We ran r2SCAN meta-GGA on the Ti-V-Ga compound TiV$_{5}$Ga$_{2}$ (P4$_{2}$/mcm, tetragonal) and found that its total magnetic moment per atom is 0.00 Bohr magnetons per atom. We ran r2SCAN meta-GGA on iridium silicide (Ir$_{2}$Si$_{3}$) (P$\bar{4}$c2, tetragonal) and found that its total magnetic moment per atom is 0.00 Bohr magnetons per atom. When yttrium zirconium iridium oxide (YZrIrO$_{6}$) (Pca2$_{1}$, orthorhombic) is calculated with r2SCAN meta-GGA, the total magnetic moment per atom is 0.00 Bohr magnetons per atom. When RbSc$_{3}$In$_{3}$(NO$_{2}$)F$_{20}$ (P1, triclinic) is calculated with r2SCAN meta-GGA, the total magnetic moment per atom is 0.00 Bohr magnetons per atom. We ran r2SCAN+rVV10 on copper arsenide (Cu$_{3}$As$_{2}$) (C2/m, monoclinic) and found that its total magnetic moment per atom is 0.00 Bohr magnetons per atom. We ran r2SCAN+rVV10 on molybdenum manganese arsenide (MoMn$_{3}$As$_{3}$) (P$\bar{1}$, triclinic) and found that its total magnetic moment per atom is 1.03 Bohr magnetons per atom. When rubidium copper palladium sulfide (Rb$_{2}$CuPd$_{2}$S$_{4}$) (Fmmm, orthorhombic) is calculated with r2SCAN+rVV10, the total magnetic moment per atom is 0.00 Bohr magnetons per atom. We ran HSE06 hybrid DFT on Al4SiO8 (P21/c) and found that its total magnetic moment per atom is 0.00 Bohr magnetons per atom. When MgAl$_{2}$SiN$_{4}$ (Pc, monoclinic) is calculated with r2SCAN meta-GGA, the total magnetic moment per atom is 0.00 Bohr magnetons per atom. We ran r2SCAN meta-GGA on calcium neodymium copper oxide (Ca$_{2}$Nd$_{2}$Cu$_{3}$O$_{8}$) (I4/mmm, tetragonal) (remark: 4f moments left out) and found that its total magnetic moment per atom is 0.00 Bohr magnetons per atom. When the Y-Co-Ru compound YCoRu (Imma, orthorhombic) is calculated with r2SCAN meta-GGA, the total magnetic moment per atom is 0.00 Bohr magnetons per atom. When bismuth cobalt oxide (Bi$_{2}$Co$_{2}$O$_{5}$) (Ima2, orthorhombic) is calculated with r2SCAN+U+rVV10, the total magnetic moment per atom is 0.00 Bohr magnetons per atom. When MnFeSe$_{2}$I (I$\bar{4}$2d, tetragonal) is calculated with r2SCAN+rVV10, the total magnetic moment per atom is 0.00 Bohr magnetons per atom. When TaNF$_{2}$ (P$\bar{4}$2$_{1}$m, tetragonal) is calculated with r2SCAN+rVV10, the total magnetic moment per atom is 0.00 Bohr magnetons per atom. We ran HSE06 hybrid DFT on barium lanthanum titanium sulfide (BaLaTiS$_{4}$) (P4/nmm, tetragonal) and found that its total magnetic moment per atom is 0.00 Bohr magnetons per atom. We ran r2SCAN meta-GGA on ZnAuF3 (Pmn21) and found that its total magnetic moment per atom is 0.00 Bohr magnetons per atom.